First-principles data

Q: What does r2SCAN meta-GGA give for In1 Pt5 Te1 in #123?
A: The electron occupation of the 5d subshell per platinum atom is 9.0, the Pt 5d-band center vs. EF (occupied states) is -3.45 eV, the electron occupation of the 5s subshell per indium atom is 1.1, the In 5s-band center vs. EF (occupied states) is -7.26 eV, the electron occupation of the 5p subshell per indium atom is 2.2 and the In 5p-band center vs. EF (occupied states) is -4.94 eV.

Task: estimate the r2SCAN meta-GGA result for Ag1 O5 P1 Pd1 in #2.
Answer: effective mass of holes at 19° to the a-axis 4.4 m0, mh at 19° to the (001) plane normal 5.8 m0 and effective mass of holes at 14° to the b-axis 11 m0

Task: estimate the r2SCAN meta-GGA result for BaMgRh2 in R-3m.
Answer: shear modulus 25.4 GPa, Young's modulus (Y) 67.2 GPa, Poisson's ratio 0.32, calculated density 6.10 g/cm³, bulk modulus under hydrostatic loading 60.2 GPa and AU 2.6

Q: What does r²SCAN+rVV10 give for C12H36Cl2P4W in I-42m?
A: The asymptotic Curie temperature is -1.3 K.

Q: What does r2SCAN meta-GGA give for Ge3 Pd2 Y2 in #63?
A: The average interband dielectric loss factor ε″ over the 800–2500 nm band is 23.

Q: What does r2SCAN meta-GGA give for Ir1 Mn1 Ta1 Zn1 in #119?
A: The Fermi-level DOS projected onto Ta 5d orbitals (per eV per Ta atom) is 0.13, the Fermi-level DOS projected onto Mn 3d orbitals (per eV per Mn atom) is 0.16, the Fermi-level DOS projected onto Ir 5d orbitals (per eV per Ir atom) is 0.059 and the Fermi-level DOS projected onto Zn 3d orbitals (per eV per Zn atom) is 0.002.

Q: What does r2SCAN meta-GGA give for Ca3 Y1 in #166?
A: The net magnetization is 0.00 μB per atom.

Task: estimate the r2SCAN meta-GGA result for GeO2 in I4/m.
Answer: elastic modulus c11 171 GPa, elastic modulus c12 131 GPa, elastic modulus c13 91.2 GPa, elastic modulus c33 427 GPa, elastic modulus c44 98.9 GPa and elastic modulus c66 59.5 GPa